First-principles data

Compound, Symmetry, Case, Functional, Remark, Result, experiment
MoReS3Se, P3m1, -, PBE+D3(BJ), -, a-axis lattice constant 3.135 Å; c-axis length 12.35 Å; ρ_calc 7.224 g/cm3; mean NN distance 2.418 Å; smallest first-neighbour distance of molybdenum 2.397 Å; maximum first-shell bond length around molybdenum 2.399 Å, -
ZnHg3Te4, P-43m, -, r²SCAN, -, ρ_calc 7.259 g/cm3; mean NN distance 2.734 Å; a-axis lattice constant 6.458 Å; average nearest-neighbor distance at the 4-coordinate Hg site 2.841 Å, -
jacobsite (MnFe2O4), -, -, PBE, -, maximum local spin moment 3.772 μB, "ordered moment = 4.6 μB (spinel, powder, for Mn, 4.2 K, mean over tetrahedral A site, about 81% Mn, rest Fe, neutron diffraction)"
AgCuAl, P3m1, at 9 GPa, EAM (force field), -, cell volume per atom 14.3 Å3/atom, -
HfTiPtSe6, P3m1, "+4.5% biaxial strain in the (0001) plane, other dimensions held", vdW-DF, doubtful, density of states within about 0.2 eV of the Fermi energy 0.216 states/eV per atom, -
MnRh3B2C2, P-6m2, -, PBE, doubtful: it includes the strain energy of another functional's geometry, formation energy per atom 0.16 eV per atom, -
KLiSe2, P63/mmc, -, GW (G0W0 from PBE), -, calculated bandgap 1.47 eV, -
CdSc2O4, Fd-3m, -, PBEsol, -, formation energy per atom -2.92 eV per atom, -
CaPd2As2, I4/mmm, -4.5% biaxial strain in the (001) plane, rSCAN, -, density of states within about 0.2 eV of the Fermi energy 0.455 states/eV per atom; mean in-plane stress σ∥ (positive = tensile) -5.587 GPa, -
InGaS2, R3m, on the lattice of InGaSe2, PBE+D3(BJ), -, compression modulus 11 GPa, -
In2GaSe4, -, "2D form, +1.5% biaxial strain in its plane", SevenNet-l3i5 (machine-learned potential), -, E_strained − E_unstrained 2.366 meV atom⁻¹; average in-plane stress (tensile positive) 1.158 N/m, -
ScZr3Si4, Imm2, +1% biaxial strain in the (001) plane, MACE-MPA-0 (machine-learned potential), -, cell volume per atom 17.9 Å3/atom, -